DFT-LDA predicts that the (11-20) facet of copper chromium disulfide (CuCrS<sub>2</sub>) (R3m, No. 160) (3.5-Å-thick slab) has a max. atomic spin moment m<sub>s</sub> of 3.241 μB.

GGA-PBEsol predicts that the (11-20) surface of CrNi3 (P-6m2) (3.7 Å film) has a surface energy of 2.85 J/m².

GGA-PBE predicts that the (111) surface of vacancy-ordered double perovskite Rb2TiCl6 (Fm-3m) (5.9 Å film) has a mean nearest-neighbour distance of 2.602 angstrom, a slab thickness between the outermost nuclei of 2.738 angstrom and a shortest interatomic distance of 2.367 angstrom.

MACE-MPA-0 (machine-learned potential) gives CN<sub>3</sub>Sc<sub>4</sub> (Pm-3m, No. 221) a Voigt–Reuss–Hill shear modulus of 130.8 GPa, a Young's modulus E in the Hill approximation of 312.5 GPa, a highest Gamma-point phonon wavenumber of the calculated cell of 531.8 1/cm, an excess enthalpy over a mechanical mixture of Fm-3m ScN and Fm-3m ScC of 34.84 meV per atom, a Poisson's ratio (Voigt–Reuss–Hill average) of 0.195 and a longitudinal acoustic velocity (polycrystalline average) of 9.232 km s⁻¹.

rVV10 gives Te substituting for Br (2-fold site) in Mo2SBr2 (Cmcm) (1 in 12) (remark: doubtful: the moment doesn't fit the electron count, so bands are partly filled on this k-mesh) a theoretical largest E<sub>g</sub> near the Fermi energy of 0.797 eV and a theoretical energy of the lowest unoccupied state relative to the highest occupied state of 0.000 eV. In the lab, Mo2SBr2 (Cmcm) shows a band gap of 1.64 eV (single crystal, direct, freshly cleaved bulk crystal surface, p-type, scanning tunneling spectroscopy).

GGA-PBEsol gives Hf<sub>2</sub>O<sub>12</sub>Si<sub>3</sub>Zr (P1, No. 1) an average distance between Zr and its 4 nearest neighbours of 1.989 angstrom.

r2SCAN meta-GGA predicts that a neutral Ga monovacancy in a sheet of ordered In<sub>0.5</sub>Ga<sub>0.5</sub>S<sub>0.5</sub>Se<sub>0.5</sub> (supercell of 36 atoms) (remark: doubtful) has an electron work function of 5.91 eV.

DFT-LDA gives the (110) surface of zinc-blende CdTe (F-43m) (11.7 Å film) a CBM depth below vacuum of 4.38 eV. In experiments on CdTe (zinc blende, F-43m), the electron affinity is 4.28 eV (300 K).

DFT-LDA gives a neutral Si-on-Ge antisite (site 3 of 3) in GeSi3 (P3m1) (48-atom cell) a theoretical largest E<sub>g</sub> near the Fermi energy of 0.236 eV and a theoretical energy of the lowest unoccupied state relative to the highest occupied state of 0.236 eV.

GGA-PBEsol gives AlAs<sub>6</sub>Ga<sub>2</sub>In<sub>3</sub> (P1, No. 1) an excess enthalpy over a mechanical mixture of Imm2 In<sub>2</sub>GaAs<sub>3</sub> and Imm2 Al<sub>2</sub>GaAs<sub>3</sub> of 3.744 meV per atom.

GGA-PBE predicts that the (110) surface of NaLiSe (F-43m) (4.6 Å film) (remark: doubtful: the cells may differ in a second way, such as a distortion that only some of them made, so their differences needn't come from the stated change) has an ionization potential of 4.31 eV.

r2SCAN meta-GGA predicts that CoNi<sub>5</sub>Pd<sub>2</sub>Si<sub>8</sub> (Pm, No. 6) has an average volume per atom of 12.6 Å^3/atom.

PET-MAD-S 1.6 (machine-learned potential) predicts that a neutral vanadium antisite on the W site in Ge<sub>2</sub>Si<sub>2</sub>VW (Amm2, No. 38) (36-atom host supercell, chemical potentials taken from the elemental phases) has an energy of formation of -0.28 eV.

PW91 gives As<sub>4</sub>Sb<sub>2</sub>Sr<sub>3</sub>Zn<sub>6</sub> (C2/m, No. 12) an average volume per atom of 24.7 Å^3/atom.

r2SCAN meta-GGA gives a neutral O monovacancy (site 1 of 3) in tantalum pentoxide (Ta<sub>2</sub>O<sub>5</sub>) (Cmmm, No. 65) (biaxial ε<sub>∥</sub> = -1% on (001), 28 atoms/cell) (remark: doubtful: the moment doesn't fit the electron count, so bands are partly filled on this k-mesh) a net spin magnetisation per cell of 1.213 μB and a max. atomic spin moment m<sub>s</sub> of 0.263 μB.

GGA-PBEsol gives a neutral Al monovacancy in AlGaO<sub>3</sub> (R32, No. 155) (supercell of 40 atoms) an average outward relaxation of the first-neighbor shell around the defect of 0.173 angstrom and a displacement d<sub>max</sub> of the most displaced host atom of 0.217 angstrom.

GGA-PBE gives the (111) surface of LuPd3 (Pm-3m) (6.9 Å film) an electronic DOS in a window of about ±0.2 eV centered on the Fermi energy of 0.517 states/eV per atom.

PET-MAD-S 1.6 (machine-learned potential) predicts that ordered AlP<sub>0.25</sub>As<sub>0.5</sub>Sb<sub>0.25</sub> (P3m1, No. 156) has an average volume per atom of 23.9 Å^3/atom.

PBE+D3(BJ) gives ordered BiBr<sub>1.5</sub>I<sub>1.5</sub> (Cm, No. 8) an average volume per atom of 39.4 Å^3/atom.

MACE-MPA-0 (machine-learned potential) gives HgMg<sub>3</sub>O<sub>6</sub>Zn<sub>2</sub> (C2, No. 5) a heat of formation of -1.95 eV per atom.

GGA-PBEsol gives an ordered Mg<sub>0.25</sub>Cd<sub>0.5</sub>Zn<sub>0.25</sub>S(11-20) slab (P3m1, No. 156) (4.0-Å-thick slab) a mean nearest-neighbour distance of 2.350 angstrom, a slab thickness between the outermost nuclei of 2.513 angstrom and a shortest interatomic distance of 2.245 angstrom.

GGA-PBEsol predicts that a 2H-zinc sulfide(11-20) slab (5.8-Å-thick slab) has a theoretical lowest direct bandgap of 2.669 eV. Experimentally, bulk ZnS (2H, P63mc) has a band gap of 3.91 eV (2 K, gap at Gamma).

GGA-PBE gives a FeO<sub>4</sub>Sr<sub>2</sub>(001) slab (I4/mmm, No. 139) (18.7-Å-thick slab) a mean nearest-neighbour distance of 2.104 angstrom, a slab thickness between the outermost nuclei of 16.29 angstrom and a shortest interatomic distance of 1.905 angstrom.

LAK gives ordered Ta<sub>3</sub>Sn<sub>0.25</sub>Ge<sub>0.25</sub>Si<sub>0.5</sub> (Fm-3, No. 202) (remark: doubtful: it includes the strain energy of another functional's geometry) an excess enthalpy over a mechanical mixture of Pm-3 Ta<sub>6</sub>GeSi and Pm-3 Ta<sub>6</sub>SnSi of -7.395 meV per atom.

PBE+D3(BJ) predicts that a neutral Mo monovacancy (next to 3 Se and 3 Te) in ordered MoSe<sub>1.5</sub>Te<sub>0.5</sub> (P3m1, No. 156) (24-atom host supercell, chemical potentials taken from the elemental phases) has an energy of formation of 3.80 eV.

r2SCAN+rVV10 predicts that a 2D form of BiSbTe<sub>3</sub> (R3m, No. 160) (2-layer) (remark: doubtful) has a CBM depth below vacuum of 4.36 eV.

HSE03 gives the (11-20) surface of GaAlNP (P3m1) (5.2 Å film) a CBM depth below vacuum of 3.91 eV.

HSE06 hybrid DFT gives a gamma-copper(I) chloride(110) slab (5.6-Å-thick slab) a theoretical band gap of 3.00 eV. As measured, bulk CuCl (F-43m) has a band gap of 3.4 eV (direct).

PBE+D3(BJ) predicts that the (001) facet of barium disulfide (BaS<sub>2</sub>) (Cmcm, No. 63) (12.0-Å-thick slab) has an ionization potential of 3.61 eV.

GGA-PBE predicts that a Co<sub>2</sub>P<sub>2</sub>ReW(100) slab (Pmn2<sub>1</sub>, No. 31) (7.6-Å-thick slab) has an electron work function of 4.96 eV.

revPBE+D3 predicts that a 2D form of BiSSbTe<sub>2</sub> (R3m, No. 160) (1 monolayer) has a heat of formation of -0.12 eV per atom.

PBE+D3(BJ) gives a 2D form of NbS<sub>2</sub>Se<sub>2</sub>W (Cm, No. 8) (2-layer) a mean nearest-neighbour distance of 2.463 angstrom, a vertical height h between the lowest and highest atoms of 9.384 angstrom and a mean interlayer spacing ⟨d⟩ of 6.091 angstrom.